DFT results

diamond cubic Si (Fd-3m), vacancy of Si next to interstitial F, in its lowest form at each charge
functional: HSE
minimum principal component of the elastic dipole tensor, charge state +1, Fermi level at the valence band maximum (positive for expansion): -7.3 eV
intermediate principal value of the elastic dipole tensor (positive = expansive) for charge state +1, Fermi level at the VBM: -1.6 eV
largest elastic dipole eigenvalue at charge +1, Fermi energy at the valence-band maximum (positive if the lattice expands): 8.0 eV

near-interface Si dangling bond with two Si and one Ge back-bonds in the HfO2/SiO2/Si-strained Si0.75Ge0.25(001) stack, 0.4 Å into the Si0.75Ge0.25 from interface 1, the upper (001) face of Si0.75Ge0.25 against SiO2, total charge 0, reaction: Si• + H2O → Si-OH + H
functional: r²SCAN
remark: one path at one site in one model; the released atom ends up bonded, not free; an end point may not be fully relaxed; the start differs between HSE06 and r2SCAN; not checked against measurements
activation energy of the forward reaction: 0.91 eV

clean Mo(110) vs. AlN(0001) with 75% of the top-layer Al atoms capped by NH2 and the other 25% by NH3, initial uptake of MoCl5 after the inhibitor ethanol (100 Pa; a layer with a one-molecule gap in each cell wherever it stays), precursor pressure at the surface 10 Pa
functional: transition-state theory on r2SCAN+rVV10 (no better than guessing on published processes)
remark: this method missed its lab check on sticking probabilities; first steps on ideal surfaces, not a film's selectivity; this approach missed its lab check on selectivity; uptake on AlN may be too low; uptake on Mo(110) is rough
log10[uptake rate on Mo(110) / uptake rate on AlN] at 250 °C: 3.2
log10[uptake rate on Mo(110) / uptake rate on AlN] at 400 °C: 3.6
log10[uptake rate on Mo(110) / uptake rate on AlN] at 550 °C: 3.8

Al solute at the Σ19(116)[1-10] symmetric tilt GB in bcc Mo, substitutional at Mo site, 3.27 solute atoms/nm²
functional: LAK + Landauer transport
remark: the same calculation in r2SCAN missed its lab check on pure metals' clean boundaries; may not be converged
excess specific resistance relative to the clean boundary: 0.047 fΩ m²
RA product: 0.944 fΩ m²
electron reflection coefficient R (mean): 53.0 %
conductance per area from the Landauer formula: 0.5618 ×10¹⁵ S/m²

(0001) surface of wurtzite CoO bearing 5.7 bridging OH groups per square nanometre, representing cobalt native oxide, reaction C2H3O2* + H2 → AcOH + H* at a full inhibitor layer of acetic acid (bound by AcOH + OH* → C2H3O2* + H2O; 5.7 per nm²), at a gas pressure of 10 Pa, in a 1.40 nm² simulation cell
functional: transition-state theory on optB88-vdW//r2SCAN+rVV10
remark: r2SCAN+rVV10 missed its lab check on layers' densities and losses; a higher saddle may lie on the way; the saddle may be that of another motion; the top comes before the co-reactant splits; this method nearly closes the oxide's gap
log10 of the net rate per site in s⁻¹ at 150 °C, ignoring competing reactions: -13.7
log10 of the net rate per site in s⁻¹ at 250 °C, ignoring competing reactions: -9.6
log10 of the net rate per site in s⁻¹ at 350 °C, ignoring competing reactions: -6.8
log10 of the net rate per site in s⁻¹ at 450 °C, ignoring competing reactions: -4.9

Cu(110) slab, initially bare, with F surface coverage of 2.8 atoms per square nanometre, reaction HF(g) → F(surface) + 1/2 H2(g), simulation cell with a 0.72 nm² cross-section parallel to the surface
functional: r2SCAN+rVV10
remark: this method missed its lab check
integral reaction energy at this coverage, averaged from zero coverage: -0.65 eV

product complex of the vapor-phase ligand redistribution IrF6 + Al(CH3)2Cl → IrClF5 + Al(CH3)2F, spin quartet
functional: PBE0-D3(BJ)//ωB97X-D3(BJ)
remark: not checked against measurements; strong spin-orbit coupling is left out
enthalpy at 298 K with respect to the infinitely separated reactants: -267.6 kJ/mol

wurtzite GaN with Sb on 33.3% of the cation sites, stress-free, one quasi-random Ga32Sb16N48 cell
functional: HSE
remark: not checked against measurements
ε11^S (static, ⊥ c): 20.93
clamped static relative permittivity along the c axis: 27.08

model native oxide of Cu: Cu2O(100), bridging OH coverage 5.6 per nm², reaction C6H6N* + H2 → aniline + H* at a full inhibitor layer of aniline (bound by aniline + OH* → C6H6N* + H2O; 4.2 per nm²), cell footprint 1.43 nm²
functional: r2SCAN+rVV10
remark: this method missed its lab check on layers' densities and losses
energy of the adsorbed products relative to the separated reactants: 0.35 eV
E(separated products) − E(separated reactants): 0.62 eV
product desorption energy: 0.26 eV

aqueous cleavage of the Sb-O bond of Sb(OH)2-OSb(OH)2 (a cluster model of the native oxide of a III-V compound of Sb) by F⁻, plus 3 explicit H2O, etchant conc. 1 M, proceeding associatively
functional: PBE0-D3(BJ)/SMD//B3LYP-D4
remark: this method missed its lab check
complexation free energy at 25 °C (reactant complex minus separated reactants): 24.8 kJ/mol
ΔG_TS1 relative to the sum of the isolated reactants (Sb–F bond making, T = 25 °C): 27.8 kJ/mol
ΔG for forming the first intermediate, an adduct, from the separate reactants at 25 °C: 20.3 kJ/mol
TS2 free energy vs. free reactants (2 H transfers, 25 °C): 55.6 kJ/mol
ΔG(IM2) relative to isolated reactants (adduct, T = 25 °C): 53.1 kJ/mol
Gibbs free energy change at 25 °C from the isolated reactants to the third transition state (transfer of hydrogen): 54.4 kJ/mol

diamond-cubic germanium (Fd-3m), Ru diffusing interstitially, path: the lowest for long-range travel, charge 0
functional: r²SCAN
migration energy: 0.43 eV

H interstitial in 4:1:1 (In:Ga:Zn) amorphous In-Ga-Zn oxide, sample #1, 174 atoms
functional: DD-PBE0
remark: a learned potential made the glass; not checked against measurements
charge transition level ε(+1/-1) below the CBM using the lowest-energy site of each charge state (-1 state restricted to the hydride): -1.04 eV
energy of the conduction band minimum relative to the (+1/-1) transition level, between each charge state's most favourable site: -0.66 eV

polar orthorhombic Hf0.5Zr0.5O2 (space group 29) with cation-site Sc at 6.25% and compensating O vacancies on 1.56% of the O sublattice, in-plane lattice fixed to the polar phase's (111) plane at -2% biaxial strain, most stable orientation of this phase, one Hf15Zr15Sc2O63 special quasirandom structure
functional: r2SCAN+rVV10
effective CN of O: 3.4
mean O bond length: 2.121 Å

Si dangling bond back-bonded to two Si and one O near the SiO2/Si(001) interface, 1.2 Å into the Si from interface 1, total charge 0, reaction: Si• + H2S → Si-SH + H
functional: RPBE
remark: one path at one site in one model; the bonds that change differ from those named; the released atom ends up bonded, not free; not checked against measurements
ΔETS vs. DB⁰ + H2S(g): 1.04 eV
energy of the final state with respect to the neutral dangling bond plus free H2S: 0.36 eV

amorphous Al2O3 with 7.2 OH per nm², reaction C3H9OSi* + H2O → C3H10OSi + OH* at a full inhibitor layer of (dimethylamino)trimethylsilane (bound by SiMe3(NMe2) + H* → SiC3H9* + C2H7N; 2.7 per nm²), 1.11 nm² cell
functional: r2SCAN+rVV10
remark: this method missed its lab check on layers' densities and losses; one patch of a glass that a learned potential made; other bonds change too; the slab has a lower form
energy of the adsorbed products relative to the separated reactants: -0.20 eV
E(separated products) − E(separated reactants): 0.65 eV
product desorption energy: 0.85 eV

BaTiO3 (P4mm), tetragonal perovskite structure, in shear on (010) along [001], other stresses relaxed
functional: r²SCAN
remark: in r2SCAN the structure is unstable, or nearly so, even before it's strained
elastic strain energy per atom at a shear strain of 1.4%: -1.3 meV per atom
elastic strain energy per atom at a shear strain of 1.92%: -0.8 meV per atom
elastic strain energy per atom at a shear strain of 2.4%: -0.1 meV per atom
elastic strain energy per atom at a shear strain of 3.5%: 2.0 meV per atom
elastic strain energy per atom at a shear strain of 7%: 15.1 meV per atom
elastic strain energy per atom at a shear strain of 10.5%: 36.4 meV per atom

otherwise H-passivated 4H-SiC (000-1) surface, reaction SiH3* + H* → SiH2* + H2(g) (elimination from an adsorbed fragment; the group's H leaves with the other site's H) at two neighbouring top atoms (C-SiH3 and C-H), calculated in a cell of 0.98 square nanometers
functional: r2SCAN+rVV10
remark: not checked against measurements
Ea: 3.74 eV
reverse barrier from the adsorbed products: 1.79 eV

C14 Laves phase YRe2
functional: r²SCAN
cell length a: 5.403 Å
c-axis length: 8.814 Å
experiment: a = 5.396, c = 8.819 Å (MgZn2 type (C14))

gaseous AlF3(thf), name: trifluoro(tetrahydrofuran)aluminium
functional: binary-encounter-Bethe (BEB) theory on Hartree-Fock orbitals with an ωB97M-V threshold
remark: not checked against measurements
Maxwellian electron-impact ionization rate coefficient at Te = 2 eV: 6.4e-17 m³/s
Maxwellian electron-impact ionization rate coefficient at Te = 3 eV: 8.9e-16 m³/s
Maxwellian electron-impact ionization rate coefficient at Te = 5 eV: 9.2e-15 m³/s
Maxwellian electron-impact ionization rate coefficient at Te = 10 eV: 6.9e-14 m³/s

antipolar orthorhombic ZrO2 (Pbca) with 3.12% of the cations replaced by Nb and 1.56% of the anions by N, 0 GPa, Zr31NbO63N quasirandom supercell, single configuration
functional: LDA
remark: not checked against measurements
pseudocubic short-axis length: 4.981 Å
length of the middle pseudocubic axis: 5.026 Å
maximum pseudocubic lattice parameter: 5.210 Å

amorphous SiO2, one NO molecule, at one cell's lowest site, centred 2.97 Å from the nearest atom of the undisturbed glass, closest contact N to O 2.87 Å
functional: rev-vdW-DF2 on r2SCAN+rVV10 geometries
remark: not checked against measurements; a learned potential made the glass; the search can miss sites where the gas takes an electron or reacts
incorporation energy E_inc (free-gas reference, negative means bound): -0.26 eV

Σ9 (110)/(-7-78)[1-10] asymmetric tilt grain boundary in bcc W
functional: GGA-PBEsol
remark: the same calculation in r2SCAN missed its lab check
excess energy of the grain boundary per unit area: 2.814 J m⁻²

aqueous reaction with reactants H2O and InCl2(AsH2)(H2O) and products AsH3 and InCl2(OH)(H2O), undissociated species, c = 1 mol/L, pure H2O as implicit solvent only
functional: ωB97M-V/SMD//B3LYP-D4
remark: checked against only a few measurements
ΔG_rxn at 25 °C: 50.2 kJ/mol
electronic energy of reaction: 70.6 kJ/mol

gaseous Ni(CO)3(CNMe)⁺, doublet, cation of: tricarbonyl(methyl isocyanide)nickel
functional: ωB97X-D3(BJ)
shortest centre–ligand Ni–C bond distance: 1.970 Å
longest Ni(center)–C(ligand) distance: 1.989 Å
minimum bond angle θ(C–Ni–C): 100 deg
largest C–Ni–C bond angle: 135 deg